Simulation summary

* amorphous InGaZnO4 (cooled at 270 K/ps), In atom (bonded to 6 O; 3.97 Å from the defect) at an O vacancy (charge 0; the missing O was bonded to 1 In, 1 Ga and 2 Zn; nearest metals Zn at 1.7 Å, Zn at 1.7 Å, Ga at 1.7 Å, In at 2.4 Å and In at 3.4 Å): r2SCAN (remark: not checked against measurements; a learned potential made the glass; includes a lasting rearrangement of the glass; with the core hole its sign may differ) In 1s binding energy shift in the initial-state approximation, relative to the In mean in the pristine film 0.15 eV, initial-state chemical shift of the In 1s XPS binding energy from the same atom's defect-free value 0.01 eV
* amorphous In-Ga-Zn-O (In:Ga:Zn = 4:2:3), In atom (neighbours O at 2.10, 2.11, 2.13, 2.15 and 2.26 Å; nearest metal Ga at 3.10 Å; 2.26 Å from the defect) at an O vacancy (charge +2; the missing O was bonded to 4 In; nearest metals In at 2.3 Å, In at 2.3 Å, In at 2.6 Å, In at 2.6 Å and In at 3.3 Å): r2SCAN (remark: not checked against measurements; a learned potential made the glass; without the cell's charged background, about 0.2 eV higher per unit of positive charge; with the core hole its sign may differ) In 1s binding energy shift in the initial-state approximation, relative to the In mean in the pristine film 0.47 eV, initial-state chemical shift of the In 1s XPS binding energy from the same atom's defect-free value 0.47 eV
* amorphous In-Ga-Zn-O (In:Ga:Zn = 3:1:1), In atom (bonded to 6 O; 2.78 Å from the defect) at interstitial H (charge -1; as H on metal; nearest metals In at 1.8 Å, Ga at 1.9 Å, In at 2.8 Å, In at 3.0 Å and In at 3.2 Å): r2SCAN (remark: not checked against measurements; a learned potential made the glass; usually not the lowest form at this charge; without the cell's charged background, about 0.2 eV higher per unit of positive charge; with the core hole its sign may differ) In 1s binding energy shift in the initial-state approximation, relative to the In mean in the pristine film -0.42 eV, initial-state chemical shift of the In 1s XPS binding energy from the same atom's defect-free value 0.08 eV
* amorphous-phase In2O3, In atom (bonded to 5 O; 3.17 Å from the defect) at interstitial H (charge -1; as a hydroxyl; nearest metals In at 2.5 Å, In at 2.5 Å, In at 2.6 Å, In at 2.8 Å and In at 2.8 Å): r2SCAN (remark: not checked against measurements; a learned potential made the glass; it may ionize in a larger cell; metals trap two of the electrons, and in HSE06 such forms are almost never as stable as charge +1; includes a lasting rearrangement of the glass; without the cell's charged background, about 0.2 eV higher per unit of positive charge; with the core hole its sign may differ) In 1s binding energy shift in the initial-state approximation, relative to the In mean in the pristine film -0.07 eV, initial-state chemical shift of the In 1s XPS binding energy from the same atom's defect-free value -0.21 eV